Computed values

Br5Ca2GaSe (P3m1, No. 156) by r2SCAN+rVV10 → electron density-of-states effective mass 0.46 m_e, electron effective mass in the lightest direction 0.17 m_e, energy separation to the next conduction band at the CBM 3.30 eV, m*_DOS,h 5.03 m_e, hole effective mass in the lightest direction 2.46 m_e, separation ΔE between the top valence band and the next lower band at the hole band edge 0.00 eV
Ca2SBr2 (P-3m1) by r2SCAN+rVV10 → electron density-of-states effective mass 1.66 m_e, electron effective mass in the lightest direction 0.55 m_e, effective electron mass mn* in the direction of largest mass 1.22 m_e, energy separation to the next conduction band at the CBM 2.01 eV, m*_DOS,h 1.43 m_e, hole effective mass in the lightest direction 0.67 m_e
MgNaP (Pnma, No. 62) by DFT-r2SCAN → electron density-of-states effective mass 0.24 m_e, electron effective mass in the lightest direction 0.24 m_e, effective electron mass mn* in the direction of largest mass 0.25 m_e, energy separation to the next conduction band at the CBM 0.40 eV, m*_DOS,h 2.24 m_e, hole effective mass in the lightest direction 0.78 m_e
S2SeZr (Pm, No. 6) by r2SCAN+rVV10 → electron density-of-states effective mass 1.36 m_e, electron effective mass in the lightest direction 0.11 m_e, effective electron mass mn* in the direction of largest mass 23.01 m_e, energy separation to the next conduction band at the CBM 0.75 eV, m*_DOS,h 4.32 m_e, hole effective mass in the lightest direction 0.65 m_e
B4O7Sr (Pmn21, No. 31) by DFT-r2SCAN → electron density-of-states effective mass 1.39 m_e, electron effective mass in the lightest direction 1.20 m_e, effective electron mass mn* in the direction of largest mass 2.10 m_e, energy separation to the next conduction band at the CBM 0.38 eV, m*_DOS,h 10.42 m_e, hole effective mass in the lightest direction 2.48 m_e
alpha-O2Te (P41212, No. 92) by DFT-r2SCAN → electron density-of-states effective mass 2.67 m_e, electron effective mass in the lightest direction 0.99 m_e, effective electron mass mn* in the direction of largest mass 1.33 m_e, energy separation to the next conduction band at the CBM 1.17 eV, m*_DOS,h 6.84 m_e, hole effective mass in the lightest direction 2.29 m_e
B1 MgTe by r2SCAN+rVV10 → electron density-of-states effective mass 0.53 m_e, electron effective mass in the lightest direction 0.24 m_e, effective electron mass mn* in the direction of largest mass 0.24 m_e, energy separation to the next conduction band at the CBM 2.52 eV, m*_DOS,h 4.10 m_e, hole effective mass in the lightest direction 0.58 m_e
IO2Ta (Cmcm, No. 63) by r2SCAN+D4 → electron density-of-states effective mass 1.22 m_e, minimum CB to CB+1 separation ΔE_min around the CBM 0.31 eV, electron effective mass in the lightest direction 0.27 m_e, energy separation to the next conduction band at the CBM 0.39 eV, m*_DOS,h 1.79 m_e, minimum VB1–VB2 splitting over states near the VBM 0.00 eV
Sb4(AsO4)3(PO4) (P21/m) by DFT-r2SCAN → electron density-of-states effective mass 3.74 m_e, electron effective mass in the lightest direction 0.72 m_e, effective electron mass mn* in the direction of largest mass 10.33 m_e, energy separation to the next conduction band at the CBM 0.02 eV, m*_DOS,h 2.53 m_e, hole effective mass in the lightest direction 0.51 m_e
AlSiTc (P4/nmm, No. 129) by r2SCAN+rVV10 → electron density-of-states effective mass 1.65 m_e, electron effective mass in the lightest direction 0.44 m_e, effective electron mass mn* in the direction of largest mass 0.79 m_e, energy separation to the next conduction band at the CBM 1.85 eV, m*_DOS,h 1.39 m_e, hole effective mass in the lightest direction 0.38 m_e
InSbSi2Te6 (R3, No. 146) by r2SCAN+rVV10 → electron density-of-states effective mass 1.13 m_e, electron effective mass in the lightest direction 0.26 m_e, effective electron mass mn* in the direction of largest mass 0.88 m_e, energy separation to the next conduction band at the CBM 1.16 eV, m*_DOS,h 2.90 m_e, hole effective mass in the lightest direction 0.64 m_e
KSnSb (R-3m) by r2SCAN+rVV10 → electron density-of-states effective mass 1.05 m_e, electron effective mass in the lightest direction 0.23 m_e, effective electron mass mn* in the direction of largest mass 0.57 m_e, energy separation to the next conduction band at the CBM 0.65 eV, m*_DOS,h 0.85 m_e, hole effective mass in the lightest direction 0.14 m_e